First-principles data

## exchange reaction SiH2I2(g) + SiH3N(CH3)2(g) → SiHI2N(CH3)2(g) + SiH4(g)
transition-state theory with Eckart tunneling on PBE0-D3(BJ)//ωB97X-D3(BJ) results
remark: not checked against measurements; part of the path wasn't followed, so the barrier may be higher
log₁₀[k_∞(100 °C)/(cm³ molec⁻¹ s⁻¹)]: -24.9
log₁₀[k_∞(200 °C)/(cm³ molec⁻¹ s⁻¹)]: -23.0
log₁₀[k_∞(300 °C)/(cm³ molec⁻¹ s⁻¹)]: -21.8
log₁₀[k_∞(400 °C)/(cm³ molec⁻¹ s⁻¹)]: -20.9

## elementary step *NH2 → *NH + *H on the Ni/Si-terminated (010) facet of NiSi in the cell setting with b < a < c
optB88-vdW//rev-vdW-DF2 results
remark: the same calculation in rev-vdW-DF2 missed its lab check
intrinsic activation energy of the surface step, from the adsorbed reactant: 1.09 eV

## Ir_3/Ge(100)-p(2×2), clean, asymmetric dimers, best structure found, including reacted configurations
DFT (PBEsol) results
remark: the same calculation in r2SCAN+rVV10 missed its lab check; may include a change of the surface itself; an atom lies within the surface; it reacts with the surface, and a lower structure may well be missing
average adatom–adatom binding energy per atom of the cluster, isolated-adatom reference (positive = attractive): 1.68 eV
energy per metal atom referenced to the bulk phase of the metal: 0.16 eV
E_bind per atom, free-atom reference (positive = stable): 8.22 eV

## clean Sb-terminated Si(001)-(2×1), neutral Sn atom on Si's site, lateral cell area of 2.36 nm²
r²SCAN+rVV10 results
remark: this method missed its lab check; includes a rearrangement of the surface
ΔE(9→3) under a dimer row, negative when favorable: 0.16 eV